compound & symmetry & system & functional & remark & result \\
\hline
HfFeB$_4$(010) slab & Cmmm & 9.0 Å thin film & DFT-LDA & - & density of states within about 0.2 eV of the Fermi level 0.375 states/eV per atom \\
Zr$_3$Rh$_2$AuAl$_3$ & P$\bar{6}$2m & - & HSE06 hybrid DFT & - & density of states within about 0.2 eV of the Fermi level 0.201 states/eV per atom \\
Hf2Ta3 & C2/m & (001) surface, 8.7 Å film & r2SCAN meta-GGA & - & density of states within about 0.2 eV of the Fermi level 1.071 states/eV per atom \\
SrIr$_2$SnSb & P4/nmm & - & vdW-DF-cx & - & density of states within about 0.2 eV of the Fermi level 0.591 states/eV per atom \\
MoCr & - & (110) film, about 10 Å thick, with W for the outermost Cr & r2SCAN meta-GGA & - & density of states within about 0.2 eV of the Fermi level 0.810 states/eV per atom \\
Y$_2$PtIn & P4/mmm & - & optB88-vdW & - & density of states within about 0.2 eV of the Fermi level 0.657 states/eV per atom; mean Fermi velocity 4.537 10⁵ m/s \\
Cu$_5$Al$_2$Si(100) slab & I4/mmm & 9.4 Å thin film & DFT-LDA & doubtful & density of states within about 0.2 eV of the Fermi level 0.365 states/eV per atom \\
Rh3Ni4 & - & (001) film, about 12 Å thick ({100} on the underlying cubic axes) & r2SCAN meta-GGA & - & density of states within about 0.2 eV of the Fermi level 1.042 states/eV per atom; spin polarisation near the Fermi level -60.50 %; largest spin moment on one atom 1.062 μB \\
MgZrRh & Pnma & (001) surface, 16.3 Å film & DFT-LDA & - & density of states within about 0.2 eV of the Fermi level 0.707 states/eV per atom \\
Mn$_2$FeCo(100) slab & I$\bar{4}$m2 & 6.9 Å thin film & DFT (PBEsol) & doubtful & density of states within about 0.2 eV of the Fermi level 1.469 states/eV per atom; spin polarisation near the Fermi level -13.43 %; largest spin moment on one atom 3.254 μB \\
Ti$_2$Ta$_2$Zn & Fmmm & - & r2SCAN+SOC & - & density of states within about 0.2 eV of the Fermi level 1.218 states/eV per atom \\
ZrMnGe & - & (001) slab, about 14 Å thick, orientation given in the ordered crystal's axes, with tantalum in place of the outermost zirconium & HSE06 hybrid DFT & - & density of states within about 0.2 eV of the Fermi level 0.349 states/eV per atom; spin polarisation near the Fermi level -4.49 %; largest spin moment on one atom 2.979 μB \\
AuAg$_4$(110) slab & I4/mmm & 8.1 Å thin film & HSE06 hybrid DFT & doubtful & density of states within about 0.2 eV of the Fermi level 0.263 states/eV per atom \\
Ni$_5$As$_2$(110) slab & Ibam & 10.3 Å thin film & HSE12s & - & density of states within about 0.2 eV of the Fermi level 0.346 states/eV per atom \\
NiCuTe(110) slab & F$\bar{4}$3m & 4.1 Å thin film & DFT (PBEsol) & - & density of states within about 0.2 eV of the Fermi level 1.135 states/eV per atom \\
Sc$_4$FeCo$_3$ & I4/mmm & - & DFT (PBEsol) & - & density of states within about 0.2 eV of the Fermi level 0.551 states/eV per atom; shear modulus (Hill average) 65.78 GPa; Young's modulus (Hill average) 169.3 GPa; elastic constant C11 217.1 GPa; elastic constant C12 104.3 GPa; elastic constant C13 76.08 GPa \\
ZrNb3N4 & P-6m2 & (11-20) surface, 6.0 Å film & DFT (PBEsol) & - & density of states within about 0.2 eV of the Fermi level 0.675 states/eV per atom \\
Pt$_3$In(100) slab & I4/mmm & 6.1 Å thin film & HSE06 hybrid DFT & - & density of states within about 0.2 eV of the Fermi level 0.509 states/eV per atom \\
MgIr$_8$ & - & (110) slab, approx. thickness: 12 Å, orientation: {100} (parent cubic basis), substitution: Co for outermost Ir & DFT (PBEsol) & - & density of states within about 0.2 eV of the Fermi level 1.384 states/eV per atom; spin polarisation near the Fermi level -31.51 %; largest spin moment on one atom 1.792 μB \\
CaYCu2Ga4 & Amm2 & (110) surface, 8.9 Å film & vdW-DF3-opt1 & doubtful & density of states within about 0.2 eV of the Fermi level 0.414 states/eV per atom \\
Mg$_2$La$_3$In(110) slab & P4/mmm & 8.3 Å thin film & DFT (PBEsol) & - & density of states within about 0.2 eV of the Fermi level 1.248 states/eV per atom \\
Ta$_2$PtPd$_4$(100) slab & C2/m & 13.3 Å thin film & DFT (PBEsol) & - & density of states within about 0.2 eV of the Fermi level 0.592 states/eV per atom \\
Ni$_3$Al(100) slab & Pmmn & 6.1 Å thin film & r2SCAN+rVV10 & - & density of states within about 0.2 eV of the Fermi level 1.415 states/eV per atom \\
ZrAuGa(001) slab & Pnma & 11.8 Å thin film & r2SCAN+D3(BJ)-ATM & - & density of states within about 0.2 eV of the Fermi level 0.777 states/eV per atom \\